DFT results

baddeleyite (ZrO2), Sc_Zr-Cl_O pair, charge -1, spin 1/2, on the O site with 3 Zr at a mean 2.09 Å, about C1 symmetry, nucleus: Zr with 7 O at 2.07 to 2.28 Å, 3.14 Å from the atom with the most spin; PBEsol on HSE06 geometries (remark: hardly checked against measurements for such a metal; the orbital term is left out, and may be large; the isotropic part lacks core polarization); axial ⁹¹Zr hyperfine coupling b (A∥ = a + 2b): -6.55 MHz
ZrHfO4 (space group No. 7), H_i-Y_Zr pair, polar orthorhombic phase, Hf and Zr in alternate (001) planes, charge -1, spin 1/2, about C1 symmetry, nucleus: Zr with 7 O at 2.05 to 2.25 Å, 3.53 Å from the atom with the most spin; DD-PBE0 on HSE06 geometries (remark: hardly checked against measurements for such a metal; this charge is never the stable one; the orbital term is left out, and may be large; the isotropic part lacks core polarization); axial ⁹¹Zr hyperfine coupling b (A∥ = a + 2b): 1.04 MHz